chalcopyrite magnesium germanium arsenide, Pd-for-Ge substitution, site fraction 1/8; HSE06 hybrid DFT; calculated widest DOS gap near the Fermi level E$_F$ 0.605 eV; calculated E$_{gap}$ (HOMO-LUMO) 0.000 eV
Ba4N2FBr (R-3m), S substituting for N, 1 in 8; HSE06 hybrid DFT; calculated widest DOS gap near the Fermi level E$_F$ 1.616 eV; calculated E$_{gap}$ (HOMO-LUMO) 0.000 eV
MgCdZn8Te10 (P1), neutral H interstitial, 40-atom cell; TM (remark: doubtful); calculated widest DOS gap near the Fermi level E$_F$ 0.759 eV
In$_2$Ga$_6$P$_7$As (R3m, No. 160), Cd-for-Ga substitution (site 6 of 6), site fraction 1/18; DFT (PBEsol); calculated widest DOS gap near the Fermi level E$_F$ 0.719 eV; calculated E$_{gap}$ (HOMO-LUMO) 0.000 eV